[r²SCAN] PtNi2CuAl4 (P4mm), (110) surface plane, 4.1 Å thick: surface formation energy = 1.47 J/m2
[optB88-vdW] Ag2CdSiS2Se2 (C2), substitutional Mg impurity at the Ag site (MgAg), sublattice concentration 1/8 (remark: doubtful: it includes the strain energy of another functional's geometry): energy of substitution = -1.20 eV
[GGA-PBEsol] IrCo2Ga (F-43m) (remark: without LO-TO splitting): highest-frequency Γ mode without LO–TO splitting = 234 cm-1
[GGA-PBEsol] MnZn (P4/mmm): density of states N(E) averaged over approximately EF ± 0.4 eV = 0.758 states/eV per atom, degree of spin polarisation around EF = -35.00 %, highest spin magnetic moment among all atomic sites = 2.852 μB [measured: Mn0.50Zn0.50 (alloy, β1, CsCl type, Pm-3m): ordered moment 3.4 μB (for Mn, canted, total Mn moment, neutron diffraction)]
[r²SCAN] Hf4InN3 (P63/mmc), substitutional O impurity at the N site (ON) (site 2 of 2), sublattice concentration 1/18: energy of substitution = -0.58 eV
[GGA-PBEsol] Ba6Pt2Au (P-31m), (10-10) surface plane, 6.8 Å thick: electron work function = 2.36 eV
[SevenNet-l3i5 (machine-learned potential)] Mg3PdIn (C2/m) (remark: without LO-TO splitting): highest-frequency Γ mode without LO–TO splitting = 254 cm-1
[r²SCAN] CsK2InCl6 (R3), neutral In vacancy (VIn), 40-atom supercell: theoretical electronic gap between occupied and empty levels = 1.500 eV
[HISS] La2AlSi (P21/m), (100) surface plane, 11.7 Å thick: density of states N(E) averaged over approximately EF ± 0.2 eV = 0.929 states/eV per atom
[r²SCAN] Sn4Bi2P (R-3m), (10-11) surface, 7.4 Å film: surface formation energy = 0.34 J/m2
[r²SCAN] La3YNi8 (Cm), neutral Ni vacancy (VNi) (site 4 of 4), 36-atom host supercell, chemical potentials taken from the elemental phases: formation energy = 1.56 eV
[r²SCAN] Rb4RhO4 (C2/m): net magnetization = 0.33 Bohr magnetons per atom
[GGA-PBEsol] HfFe4Pd (F-43m), neutral Hf-on-Fe antisite, 24-atom cell, from the pure elements: formation energy = 0.95 eV
[r²SCAN] pyrite-type PdN2 (Pa-3), neutral Li interstitial, 48-atom cell, Pd-rich: formation energy = 0.00 eV
[LDA] CrIrAl2 (Fm-3m), (110) surface plane, 6.4 Å thick: density of states N(E) averaged over approximately EF ± 0.2 eV = 0.509 states/eV per atom, highest spin magnetic moment among all atomic sites = 3.161 μB
[HSE06@PBE] CaZn2P2 (P-3m1), (10-11) surface plane, 6.1 Å thick: theoretical electronic band gap = 1.76 eV